{"formula": "reaction Mo((CH3)3CNH)N* → MoN* + (CH3)3CNH* on Mo/N-terminated β-Mo2N(001)", "xc": "harmonic transition-state theory on optB88-vdW//rev-vdW-DF2", "remark": "the same calculation in rev-vdW-DF2 missed its lab check on barriers; no saddle, as the path falls straight to the products", "log10(kf/s⁻¹) at 200 °C": 2.3, "log10(kf/s⁻¹) at 300 °C": 4.0, "log10(kf/s⁻¹) at 400 °C": 5.2, "log10 of the reverse rate constant in s⁻¹ at 300 °C, per site at unit coverages": 9.8}
{"formula": "dissociation of adsorbed SiH3Cl into adsorbed SiH3 and Cl on the Co/Si-terminated CoSi(100) surface", "xc": "harmonic transition-state theory on r2SCAN+rVV10//rev-vdW-DF2", "remark": "the same calculation in rev-vdW-DF2 missed its lab check on barriers; it probably has a faster way to split; the slab's lower magnetic state isn't used", "log10(kf/s⁻¹) at 200 °C": 8.2, "log10(kf/s⁻¹) at 300 °C": 9.1, "log10(kf/s⁻¹) at 400 °C": 9.6, "log10 of the reverse rate constant in s⁻¹ at 300 °C, per site at unit coverages": 7.5, "log10 of the reaction probability per incident gas molecule at 300 °C": 0.0}
{"formula": "the reaction C2H5* + O* → CH3CH* + OH* on Rh(211)", "xc": "harmonic transition-state theory on r2SCAN+rVV10//rev-vdW-DF2", "remark": "the same calculation in rev-vdW-DF2 missed its lab check on barriers; the slab's lower magnetic state isn't used", "lg(kf/s⁻¹) at 200 °C, site-normalised, unit coverages": 1.7, "lg(kf/s⁻¹) at 300 °C, site-normalised, unit coverages": 3.5, "lg(kf/s⁻¹) at 400 °C, site-normalised, unit coverages": 4.8, "log10 of the reverse rate constant in s⁻¹ at 300 °C, per site at unit coverages": 0.4}
{"formula": "cleavage of bromine from surface-bound SiBr2Cl2, with SiBrCl2 and Br both staying adsorbed, on TaSi2(10-12) terminated by silicon", "xc": "harmonic transition-state theory on rev-vdW-DF2", "remark": "this method missed its lab check on barriers", "log10(kf/s⁻¹) at 200 °C": 8.9, "log10(kf/s⁻¹) at 300 °C": 9.6, "log10(kf/s⁻¹) at 400 °C": 10.0, "log10 of the reverse rate constant in s⁻¹ at 300 °C, per site at unit coverages": -2.2, "log10 of the reaction probability per incident gas molecule at 300 °C": -3.6}
{"formula": "cleavage of bromine from surface-bound AlHBr, with AlH and Br both staying adsorbed, on Al3Ti(110) terminated by aluminum", "xc": "harmonic transition-state theory on RPBE//rev-vdW-DF2", "log10(kf/s⁻¹) at 200 °C": 9.9, "log10(kf/s⁻¹) at 300 °C": 10.4, "log10(kf/s⁻¹) at 400 °C": 10.8, "log10 of the reverse rate constant in s⁻¹ at 300 °C, per site at unit coverages": 12.1}
{"formula": "bond cleavage in N2H4* yielding NH2NH* and H* on the (0001) facet of Ru after preadsorption of 1.9 C5H4Et per nm²", "case": "1.59 nm² surface supercell", "xc": "harmonic transition-state theory on optB88-vdW//rev-vdW-DF2", "remark": "the same calculation in rev-vdW-DF2 missed its lab check on clean surfaces' barriers", "log10(kf/s⁻¹) at 200 °C": 6.9, "log10(kf/s⁻¹) at 300 °C": 8.0, "log10(kf/s⁻¹) at 400 °C": 8.8, "log10 of the reverse rate constant in s⁻¹ at 300 °C, per site at unit coverages": -0.7}
{"formula": "reaction AlH(dmap)* → AlH* + dmap* on Cu(111)", "case": "dmap: 1-dimethylamino-2-propoxide", "xc": "harmonic transition-state theory on rev-vdW-DF2", "remark": "this method missed its lab check on barriers; the saddle has no imaginary mode on a rigid slab; DFT didn't follow the whole path", "log10(kf/s⁻¹) at 200 °C": -5.3, "log10(kf/s⁻¹) at 300 °C": -2.1, "log10(kf/s⁻¹) at 400 °C": 0.1, "log10 of the reverse rate constant in s⁻¹ at 300 °C, per site at unit coverages": 9.8}
{"formula": "the reaction H2O* + F* → HF* + OH* on Ir(211)", "xc": "harmonic transition-state theory on optB88-vdW//rev-vdW-DF2", "remark": "the same calculation in rev-vdW-DF2 missed its lab check on barriers; the saddle is mainly another motion than the bond's breaking", "lg(kf/s⁻¹) at 200 °C, site-normalised, unit coverages": 8.4, "lg(kf/s⁻¹) at 300 °C, site-normalised, unit coverages": 8.8, "lg(kf/s⁻¹) at 400 °C, site-normalised, unit coverages": 9.1, "log10 of the reverse rate constant in s⁻¹ at 300 °C, per site at unit coverages": 9.6}
{"formula": "dissociation of adsorbed Hf(NH)Br into adsorbed HfNBr and H on the Hf/N-terminated HfN(100) surface", "xc": "harmonic transition-state theory on rev-vdW-DF2", "remark": "this method missed its lab check on barriers; the program warned about an electronic state; the barrier may be too low, as DFT didn't follow the whole path", "log10(kf/s⁻¹) at 200 °C": 2.0, "log10(kf/s⁻¹) at 300 °C": 3.9, "log10(kf/s⁻¹) at 400 °C": 5.2, "log10 of the reverse rate constant in s⁻¹ at 300 °C, per site at unit coverages": 7.3}
{"formula": "cleavage of fluorine from surface-bound Al(C2H5)3F, with Al(C2H5)3 and F both staying adsorbed, on Al3Ta(110) terminated by aluminum", "xc": "harmonic transition-state theory on optB88-vdW//rev-vdW-DF2", "remark": "the same calculation in rev-vdW-DF2 missed its lab check on barriers; only an estimate, as no saddle converged", "log10(kf/s⁻¹) at 200 °C": 3.4, "log10(kf/s⁻¹) at 300 °C": 5.2, "log10(kf/s⁻¹) at 400 °C": 6.4, "log10 of the reverse rate constant in s⁻¹ at 300 °C, per site at unit coverages": 8.6}
{"formula": "the reaction SiHOH* → SiOH* + H* on Mo(110)", "xc": "harmonic transition-state theory on r2SCAN+rVV10//rev-vdW-DF2", "remark": "the same calculation in rev-vdW-DF2 missed its lab check on barriers", "log10(kf/s⁻¹) at 200 °C": 13.0, "log10(kf/s⁻¹) at 300 °C": 13.0, "log10(kf/s⁻¹) at 400 °C": 13.0, "log10 of the reverse rate constant in s⁻¹ at 300 °C, per site at unit coverages": 9.2}
{"formula": "reaction Ir(cyclo[CCHCHCHCH])(C2H4)2* → Ir(C2H4)2* + cyclo[CCHCHCHCH]* on Si-terminated IrSi(011) (axes b < a < c)", "xc": "harmonic transition-state theory on rev-vdW-DF2", "remark": "this method missed its lab check on barriers", "log10(kf/s⁻¹) at 200 °C": 3.1, "log10(kf/s⁻¹) at 300 °C": 4.9, "log10(kf/s⁻¹) at 400 °C": 6.1, "log10 of the reverse rate constant in s⁻¹ at 300 °C, per site at unit coverages": 2.3}
{"formula": "SiBrCl2* dissociation to SiCl2* + Br* over the hexagonal MoSi2(10-11) surface with Si termination", "xc": "harmonic transition-state theory on RPBE//rev-vdW-DF2", "remark": "the surface itself rearranges", "log10(kf/s⁻¹) at 200 °C": 9.3, "log10(kf/s⁻¹) at 300 °C": 9.9, "log10(kf/s⁻¹) at 400 °C": 10.3, "log10 of the reverse rate constant in s⁻¹ at 300 °C, per site at unit coverages": 4.2}
{"formula": "cleavage of hydrogen from surface-bound CH3NHCH2CH2N(CH3)CH3, with CH3N(CH3)CH2CH2NCH3 and H both staying adsorbed, on CoSi2(111) terminated by silicon", "xc": "harmonic transition-state theory on optB88-vdW//rev-vdW-DF2", "remark": "the same calculation in rev-vdW-DF2 missed its lab check on barriers", "log10(kf/s⁻¹) at 200 °C": 7.0, "log10(kf/s⁻¹) at 300 °C": 8.2, "log10(kf/s⁻¹) at 400 °C": 9.0, "log10 of the reverse rate constant in s⁻¹ at 300 °C, per site at unit coverages": 5.9, "log10 of the reaction probability per incident gas molecule at 300 °C": 0.0}
{"formula": "reaction AlH(N(CH3)2)2* → AlH(N(CH3)2)* + N(CH3)2* on Al/Co-terminated CoAl(110)", "xc": "harmonic transition-state theory on rev-vdW-DF2", "remark": "this method missed its lab check on barriers", "log10(kf/s⁻¹) at 200 °C": 6.9, "log10(kf/s⁻¹) at 300 °C": 8.1, "log10(kf/s⁻¹) at 400 °C": 9.0, "log10 of the reverse rate constant in s⁻¹ at 300 °C, per site at unit coverages": 8.6, "log10 of the reaction probability per incident gas molecule at 300 °C": 0.0}
{"formula": "reaction Ti(N(CH3)2)4* → Ti(CH3NCH2)(N(CH3)2)3* + H* on Al-terminated γ-TiAl(110)", "xc": "harmonic transition-state theory on rev-vdW-DF2", "remark": "this method missed its lab check on barriers; DFT didn't follow the whole path", "log10(kf/s⁻¹) at 200 °C": 2.2, "log10(kf/s⁻¹) at 300 °C": 4.1, "log10(kf/s⁻¹) at 400 °C": 5.5, "log10 of the reverse rate constant in s⁻¹ at 300 °C, per site at unit coverages": 1.1, "log10 of the reaction probability per incident gas molecule at 300 °C": -5.3}